Computed values

crystal; system; method; remark; result
Ga replacing Hf near the interface of an amorphous HfO2 layer on amorphous InGa3Zn2O8; 0.8 Å into the amorphous HfO2 from interface 2, at a site bonded to 6 O; HSE06 hybrid DFT; "one site in one model; shallow levels aren't counted"; "q(E_F = E_VBM), a-InGa3Zn2O8 1 e; most stable charge state when E_F lies at the CBM of a-InGa3Zn2O8 -1 e"
Si(100)-2×1 saturated with one OH and one H per dimer (OH groups aligned on one side of the row); band of the antisymmetric Hf-Cl stretch of Cl bonded to Hf (one mode per cell) at the reacting site after the step O-H* + O-HfCl3* → (O)2HfCl2* + HCl (earlier: HfCl4 binds at O-H and loses Cl as HCl), 1.2 nm² cell; rev-vdW-DF2; the product may have lower forms; ω_harm 378 cm⁻¹
beta-Si3N4; interstitial Fe atom (Fe_{i}), charge +2, 4 unpaired electrons; r²SCAN + T-matrix; "not checked against measurements; the defect's scattering is probably a little low; a charged defect's resonance can depend on the cell's size; leaves out scattering by the defect's spin or reorientation; this method makes the pure crystal's conductivity far too high; rough, as an atom is too loosely held to be harmonic"; lowest resonance frequency of phonon scattering from scattering phase shifts, sharp and broad resonances alike 1.5 THz
surface reaction TiI4* + SiI3* → TiI3* + SiI4* on an Si/Ti-terminated (131) slab of the C54 polymorph of TiSi2 (axes a < b < c); -; harmonic transition-state theory on r²SCAN+rVV10//rev-vdW-DF2; "the same calculation in rev-vdW-DF2 missed its lab check on barriers; only an estimate, as no saddle converged; a reactant or product has no intact minimum"; "log₁₀(k_1/s⁻¹), forward step, per site with θ = 1 for each adsorbed reactant, T = 200 °C -0.7; log₁₀(k_1/s⁻¹), forward step, per site with θ = 1 for each adsorbed reactant, T = 300 °C 1.6; log₁₀(k_1/s⁻¹), forward step, per site with θ = 1 for each adsorbed reactant, T = 400 °C 3.2"
GaN(10-10) with OH singly capping each uppermost Ga and H singly capping each uppermost N, 2.0 OH per nm² of which are substituted by Br; reaction OH(surface) + HBr(g) → Br(surface) + H2O(g), 0.99 nm² cell; r²SCAN+rVV10; not checked against measurements; "mean energy change of the reaction on going from zero to this coverage -0.66 eV; incremental reaction energy, averaged from 1.0 per nm² up to this coverage -0.63 eV"
a-InGaZnO4 model prepared by cooling at 3 K/ps; "O atom (bonded to 2 Ga and 1 Zn; 3.95 Å from the defect) at an O vacancy (charge 0; the missing O was bonded to 2 In and 2 Zn; nearest metals In at 1.9 Å, In at 1.9 Å, Zn at 2.2 Å, Zn at 2.3 Å and Ga at 3.4 Å)"; r2SCAN meta-GGA; "not checked against measurements; a learned potential made the glass; with the core hole its sign may differ"; "O 1s binding energy shift in the initial-state approximation, relative to the O mean in the pristine film 0.11 eV; initial-state O 1s core-level shift (CLS) from the same atom's binding energy in the pristine structure 0.01 eV"
As1 In1; Ni on the In site (Ni_{In}), neutral, 3 unpaired electrons, 1e20 defects/cm³; r²SCAN + T-matrix and Boltzmann transport; "this method missed its lab check; leaves out scattering by the defect's spin or reorientation; the change in the bonds probably reaches beyond the atoms calculated; the host's gap nearly or wholly closes in this functional"; "⟨τ_ph-def⁻¹⟩ at 0.5 THz 0.11 ns⁻¹; ⟨τ_ph-def⁻¹⟩ at 1 THz 2.8 ns⁻¹; ⟨τ_ph-def⁻¹⟩ at 1.5 THz 26 ns⁻¹; ⟨τ_ph-def⁻¹⟩ at 2 THz 64 ns⁻¹"
the reaction H2O2* → 2 OH* on Rh(111) precovered with 1.3 hfac per nm²; 1.57 nm² cell, hfac: hexafluoroacetylacetonate; rev-vdW-DF2; "this method missed its lab check on clean surfaces' barriers; any barrier to entering the layer is left out; the saddle is mainly another motion than the bond's breaking"; transition-state level on the energy profile, with the gas-phase reactant as zero -1.01 eV
fluorinated monoclinic HfO2(-111), with 18.3 F per nm²; "C atom (bonded to 2 H, C and Zn; C-C 1.53 Å, C-Zn 1.96 Å) of intact adsorbed ZnEt2, coverage 0.76 per nm²"; HSE06 ΔSCF on r²SCAN+rVV10 geometries; "its lab check passed, but had no case like this; the surface is metastable, as it has a lower form; a bond of the surface opens"; C 1s core-level binding energy (CLBE, from the surface's pre-adsorption vacuum level, aligned to one measured peak) 289.68 eV
amorphous indium-zinc oxide (2:1 In:Zn); "O atom (bonded to 4 In; 3.16 Å from the defect) at an O vacancy holding one H (charge +1; as H on metal; the missing O was bonded to 4 In; nearest metals In at 1.9 Å, In at 2.4 Å, In at 2.4 Å, In at 2.8 Å and Zn at 3.5 Å)"; r2SCAN meta-GGA; "such values missed their lab check; a learned potential made the glass"; "NQCC C_Q for ¹⁷O -2.46 MHz; electric-field-gradient (EFG) asymmetry η 0.86"
second transition state in the aqueous cleavage of the Ta-N bond of TaO(OH)2-NHTaO(OH)2 (a cluster model of the oxidised surface of a nitride of Ta) by HO2⁻ (keeping its O-O bond); "3 further explicit waters, etchant at 1 mol/L, a path on which the metal first binds the new group; at this point: H transfer"; ωB97M-V/SMD//B3LYP-D4; -; "WBI of the Ta–N bond to the leaving group 0.45; IAO atomic charge at the Ta centre 1.87 e; IAO charge on the leaving N -0.97 e"
sinoite (Si2N2O); Al-P pair (Al_{Si}–P_{Si}), in its lowest form at each charge; DD-r²SCAN; not checked against measurements; "relaxation volume ΔV_rel of the 0 charge state 1.5 Å^3; biaxial strain coefficient of the formation energy, (001) plane, tensile strain positive, charge state q = 0 -34 meV/%; slope of defect formation energy vs. axial tensile strain, uniaxial stress in the [100] direction, q = 0 -23 meV/%"
bare TiO2 rutile (110) surface; "Cl atom (in ClMoO2; bonded to Mo) of reacted MoO2Cl2 (split into ClMoO2 (on O and Ti) and Cl (on Ti)), coverage 0.87 per nm²"; HSE06 ΔSCF on r²SCAN+rVV10 geometries; "its lab check passed, but had no case like this; other products may be lower"; Cl 2p3/2 core-level binding energy (CLBE, from the surface's pre-adsorption vacuum level, aligned to one measured peak) 205.58 eV
RuH2(PF3)4 adsorbate on the Al termination of RuAl(100) with an existing C2H5 adlayer (4.3 C2H5 nm⁻²); 1.61 nm² cell; optB88-vdW//rev-vdW-DF2; "the same calculation in rev-vdW-DF2 missed its lab check on clean surfaces; an adsorbed state may be short-lived; only a state on top of the layer, and a chemisorbed one may have been missed"; E_ads (negative if bound) -0.75 eV
hydroxyl-terminated hexagonal La2O3(0001) with a surface OH density of 10.0 nm⁻²; "O atom (in C7H12HfNO; bonded to H and Hf, and to La of the surface; accepting an H bond from O) of the adsorbed product of the step O-Hf(C5H5)(NMe2)2* + H2O → O-Hf(C5H5)(NMe2)(OH)* + HNMe2 (earlier: HfCp(NMe2)3 binds at O-H and loses NMe2 as HNMe2), coverage 0.83 per nm²"; r²SCAN ΔSCF on r²SCAN+rVV10 geometries; "its lab check passed, but had no case like this; one of several forms of this termination; the surface is metastable, as it has a lower form; the substrate's O line converged slowly; the product may have lower forms"; initial-state component of the O 1s binding energy shift with respect to the substrate line 1.53 eV
organosilicate glass (SiCOH) with CH2 as a quarter of its bridges (modelled as Si32C16O48H32); reaction Si-O + CH3OH → Si-OCH3 + H-O of one molecule with one Si-O bond, at one 1.64 Å bond picked for a low product, with the attacked Si bonded to 3 O and 1 C, and the leaving O to 2 Si at an angle of 135° to the bond, at the transition state; r²SCAN+rVV10; the glass is a bond-switching model; "partial-Hessian imaginary frequency (remaining host atoms fixed) 302 cm⁻¹; r(Si_attacked–O_leaving) 1.98 Å; interatomic distance from the attacked Si center to the O of the reacting molecule 1.84 Å; interatomic distance between the reacting molecule's O and the migrating H 1.32 Å; O(leaving)–H(transferred) distance 1.10 Å"
a-In–Ga–Zn–O with cation ratio In:Ga:Zn = 1:4:1; "Ga atom (bonded to 4 O; 2.94 Å from the defect) at an O vacancy holding two H (charge 0; as two H on metals; the missing O was bonded to 1 In, 1 Ga and 2 Zn; nearest metals Zn at 1.9 Å, Zn at 2.0 Å, In at 2.2 Å, Ga at 2.3 Å and Ga at 3.6 Å)"; r2SCAN meta-GGA; "such values missed their lab check; a learned potential made the glass; includes a lasting rearrangement of the glass; the sign means little, as η is near 1"; "⁷¹Ga quadrupole coupling constant (C_Q) -19.2 MHz; electric-field-gradient (EFG) asymmetry η 0.93"
the reaction tmeda* → CH3N(CH2)CH2CH2N(CH3)CH3* + H* on Al-terminated Ni2Al3(10-11); tmeda: tetramethylethylenediamine; rev-vdW-DF2; this method missed its lab check; "activation energy from the adsorbed reactant 1.29 eV; transition-state level on the energy profile, with the gas-phase reactant as zero -0.37 eV"
elementary step HCOOH* → CHOH* + O* on CH2CHCH2-covered Mo(110) with 2.7 preadsorbed CH2CHCH2 per nm²; 1.12 nm² cell; optB88-vdW//rev-vdW-DF2; "not checked against measurements; an adsorbed state may be short-lived"; reaction energy for separately adsorbed reactants and products -1.14 eV
bare MgO(100); one impact of a neutral 25 eV Ar atom, incident along the normal, on a line that passes 0.62 Å from O at the top and 1.48 Å from Mg at the top, slab at 0 K, depths below the host's highest atom, negative above it; r²SCAN molecular dynamics; one trajectory, not a mean; "distance between the projectile and the closest atom at time 84.4 fs 2.16 Å; distance between the projectile and the closest atom at time 122.9 fs 2.52 Å; distance between the projectile and the closest atom at time 136.2 fs 2.64 Å; distance between the projectile and the closest atom at time 148.5 fs 2.88 Å; distance between the projectile and the closest atom at time 172.2 fs 3.75 Å"
(001) facet of monoclinic ZrO2 hydroxylated to 7.5 bridging OH sites per nm²; "band of the bend of OH bonded to two Zr (the highest in wavenumber of 3 such; 3 modes per cell) at the reacting site before the step O-H* + MoO2Cl2 → O-MoO2Cl* + HCl, 1.1 nm² cell"; DFT (PBEsol); such values missed their lab check in r2SCAN+rVV10; intensity-weighted centroid of the harmonic frequencies 1042 cm⁻¹
MgZnO2 (Pmc21) with Al on 12.5% of the Mg sites (2.6×10²¹ cm⁻³); ordered alloy, periodic array of neutral dopants, at the undoped r2SCAN lattice, no spin-orbit coupling; TASK on r²SCAN geometries; not checked against measurements; "VBM shift upon doping, with host-core alignment -0.113 eV; Bloch character retained by the valence band edge 93 %; Al-projected weight of the valence-band edge 0.2 %; shift of the conduction band minimum on doping, referenced to the host atomic cores -0.313 eV; remaining spectral weight at the bottom of the conduction band 98 %; Al contribution to the conduction band minimum 2.0 %"
W replacing Ti at the coherent interface between C54-TiSi2(001) and O-terminated α-quartz SiO2(0001); substituting on the most open Ti site, one solute atom per 0.59 nm², matched at 1:1 surface cells, rotated by 0.1°, SiO2 strained by -2.9% and -3.4%, with a the shortest axis and c the longest; r2SCAN meta-GGA; "not checked against measurements; an idealized interface, with no sites tried inside the SiO2"; segregation energy relative to a substitutional site in bulk TiSi2 (negative = favorable segregation) 0.66 eV
amorphous gallium-zinc oxide (1:5 Ga:Zn); "O atom (bonded to 1 Ga and 3 Zn; 3.11 Å from the defect) at an O vacancy (charge +2; the missing O was bonded to 1 Ga and 3 Zn; nearest metals Zn at 2.3 Å, Zn at 2.4 Å, Zn at 2.5 Å, Ga at 3.1 Å and Zn at 3.4 Å)"; HSE06 on r²SCAN geometries; "such values missed their lab check; a learned potential made the glass; includes a lasting rearrangement of the glass"; NQCC C_Q for ¹⁷O 2.34 MHz
gas-phase dissociative ionization e⁻ + TaO(OH)(OtBu)2 → TaO(OtBu)2⁺ + OH + 2 e⁻; -; r²SCAN-D4//ωB97X-D3(BJ); not checked against measurements; thermodynamic threshold (T = 0 K) 12.25 eV
amorphous gallium-zinc oxide (1:1 Ga:Zn); "O atom (bonded to 2 Ga and 1 Zn; 2.84 Å from the defect) at an O vacancy holding one H (charge +1; as H on metal; the missing O was bonded to 2 Ga and 1 Zn; nearest metals Ga at 1.6 Å, Ga at 2.0 Å, Zn at 2.5 Å, Zn at 3.1 Å and Zn at 3.3 Å)"; r2SCAN meta-GGA; "not checked against measurements; a learned potential made the glass; without the cell's charged background, about 0.2 eV higher per unit of positive charge; with the core hole its sign may differ"; "O 1s binding energy shift in the initial-state approximation, relative to the O mean in the pristine film -0.13 eV; initial-state O 1s core-level shift (CLS) from the same atom's binding energy in the pristine structure 0.31 eV"
polar Pca2₁ phase of ZrO2 with 3.12 cat.% Al and Cl on 1.56% of anion sites; stress-free, one quasi-random Zr31AlO63Cl cell, lowest unconstrained path found for polarization reversal in 32 formula units; DFT-LDA; not checked against measurements; ferroelectric switching barrier 32.5 meV per formula unit
Hf0.5Zr0.5O2 (polar orthorhombic Pca2₁) doped with Tm on 6.25% of the cation sublattice and charge-balanced by vacancies on 1.56% of O sites; stress-free, one quasi-random Hf15Zr15Tm2O63 cell, single domain, axis 1 the long one and 3 along the polarization as counted from fluorite; r2SCAN meta-GGA; not checked against measurements; "second-order elastic constant C11 358 GPa; second-order elastic constant C22 387 GPa; second-order elastic constant C33 385 GPa; second-order elastic constant C23 128 GPa; second-order elastic constant C13 109 GPa; second-order elastic constant C12 141 GPa"
SiO2 (amorphous, surface OH: 4.1 nm⁻²); band of the O-H stretch of OH bonded to Hf (one mode per cell) at the reacting site after the step (O)2HfCl2* + H2O → (O)2HfCl(OH)* + HCl (earlier: HfCl4 binds at O-H and loses Cl as HCl, then the grafted group loses Cl as HCl to another O-H), 1.5 nm² cell; rev-vdW-DF2; "not checked against measurements; one small patch, and a learned potential made the glass; the product may have lower forms"; absolute IR intensity A per cell (E-field perpendicular to the surface) 74 km/mol
bare AlN(10-10); "surface N atom (bonded to 3 Al, and to B of the adsorbate; 0.1 Å below the adsorbate-free surface's top heavy atom) beside intact adsorbed BF3, coverage 1.08 per nm²"; PBEsol ΔSCF on r²SCAN+rVV10 geometries; "its lab check passed, but had no case like this; at best metastable, as a reacted form is lower; a bond of the surface opens"; "N 1s core-level binding energy (CLBE, from the surface's pre-adsorption vacuum level, aligned to one measured peak) 402.13 eV; N 1s binding energy shift relative to the substrate peak 0.77 eV"
VCl4 + N2H4 → V(NH2NH)Cl3 + HCl (gas-phase protonolysis); -; PW6B95-D3(BJ)//ωB97X-D3(BJ); the same calculation in ωB97M-V missed its lab check on transition metals' reaction enthalpies; H(products) − H(reactants) at 298 K -25.6 kJ/mol
Zr-for-B substitution in a suspended h-BN monolayer; -; r²SCAN+rVV10; "the electrons may not be bound; the conduction band edge is a weakly bound state; such values missed their lab check"; charge-state transition level (0/-1) under the CBM 0.37 eV